First-principles data

When the prereaction complex for gas-phase formation of Ta(CH₃S)F₄ and HF from TaF₅ and CH₃SH by protonolysis (singlet spin state) is calculated with PBE0-D3(BJ)//ωB97X-D3(BJ) (remark: not checked against measurements), the enthalpy minus the summed enthalpies of the isolated reactants, all at 298 K is -77.0 kJ mol⁻¹.
We ran r²SCAN-D4//ωB97X-D3(BJ) on the reactant complex (RC) for the ligand-exchange reaction SnH₂(CH₃)₂ + BH₃ → SnH₃(CH₃) + BH₂CH₃ in the gas phase (singlet spin state) (remark: not checked against measurements) and found that its enthalpy minus the summed enthalpies of the isolated reactants, all at 298 K is -84.6 kJ mol⁻¹.
We ran r²SCAN-D4//ωB97X-D3(BJ) on the reactant complex of the gas-phase protolysis WHCp2F + HF → WCp2F2 + H2 (singlet spin state) (remark: not checked against measurements) and found that its enthalpy minus the summed enthalpies of the isolated reactants, all at 298 K is -61.1 kJ mol⁻¹.
When the reactant complex (RC) for the ligand-exchange reaction NbH₃F₂ + BH₃ → NbH₄F + BH₂F in the gas phase (singlet spin state) is calculated with PBE0-D3(BJ)//ωB97X-D3(BJ) (remark: not checked against measurements), the enthalpy minus the summed enthalpies of the isolated reactants, all at 298 K is -171.7 kJ mol⁻¹.
We ran PBE0-D3(BJ)//ωB97X-D3(BJ) on the reactant complex of the gas-phase abstraction Ir(EtCp)(CO)2 + OH → Ir(cyclo[C(CHCH3)CHCHCHCH])(CO)2 + H2O (multiplicity = 2) (remark: not checked against measurements) and found that its enthalpy minus the summed enthalpies of the isolated reactants, all at 298 K is -60.7 kJ mol⁻¹.
When the reactant complex (RC) for the ligand-exchange reaction TiHI₃ + AlH₃ → TiH₂I₂ + AlH₂I in the gas phase (singlet spin state) is calculated with PW6B95-D3(BJ)//ωB97X-D3(BJ) (remark: not checked against measurements), the enthalpy minus the summed enthalpies of the isolated reactants, all at 298 K is -157.9 kJ mol⁻¹.
When the reactant complex of the gas-phase protolysis Hf(N(CH3)2)4 + (CH3)3CNH2 → Hf((CH3)3CNH)(N(CH3)2)3 + HN(CH3)2 (singlet spin state) is calculated with PBE0-D3(BJ)//ωB97X-D3(BJ) (remark: not checked against measurements), the enthalpy minus the summed enthalpies of the isolated reactants, all at 298 K is -51.3 kJ mol⁻¹.
When the reactant complex of the gas-phase protolysis MoCp2Cl2 + HI → MoCpCl2I + CpH (singlet spin state) is calculated with PBE0-D3(BJ)//ωB97X-D3(BJ) (remark: not checked against measurements), the enthalpy minus the summed enthalpies of the isolated reactants, all at 298 K is -40.9 kJ mol⁻¹.